First-principles data

[r2SCAN+rVV10] Lu₃AsS₃ (Pm-3m): formation energy per atom = -2.0 eV/atom
[r²SCAN] TiW₂Au (P4/nmm): V/N = 16 A^3/atom
[r2SCAN+rVV10] Sc₂ZrTe₄ (P2₁/m): volumetric mass density = 5.89 g/cm³, formation energy ΔE_cp relative to the most competing phases = 27 meV atom⁻¹, atomization energy per atom = 4.80 eV/atom, DOS at E_F = 0.49 per eV per atom
[RPBE] Heusler Ni₂ZnGe (110) surface, slab: large: RPBE ΔE_ads(*H) = -0.25 eV, RPBE ΔE_ads(*S) = -1.17 eV, ΔE_H* − ΔE_S* (RPBE) = 0.92 eV
[r²SCAN] Ba₄Cu₃Si (001) surface (Amm2): surface energy per unit area = 0.3 J m⁻²
[r2SCAN+rVV10] Ga7AlAs8 (F-43m): V/N = 23 A^3/atom
[HSE] Tl2HoInS4 (R-3m) (remark: 4f levels left out): calculated E_g = 1.6 eV
[r²SCAN] pyrochlore Sc2Si2O7 (Fd-3m) (remark: without LO-TO splitting): highest phonon wavenumber at q = 0 (without LO–TO splitting) = 879 cm-1